Computed values

Within r2SCAN ΔSCF, a Zn atom (with a share of the trapped electrons; neighbours O at 1.91, 1.94 and 2.07 Å; nearest metal In at 2.66 Å; 1.99 Å from the defect) at an O vacancy holding one H (charge -1; as H on metal; the missing O was bonded to 1 In and 3 Zn; nearest metals In at 1.6 Å, In at 1.8 Å, Zn at 2.0 Å, Zn at 3.6 Å and In at 3.9 Å) in amorphous InGaZnO4 (cooled at 270 K/ps) (remark: not checked against measurements; a learned potential made the glass; metals trap two of the electrons, and in HSE06 such forms are almost never as stable as charge +1; includes a lasting rearrangement of the glass; without the cell's charged background, about 0.2 eV higher per unit of positive charge) is found to have a Zn 2p core-level shift (CLS) from the mean Zn binding energy in the pristine film of 0.54 eV.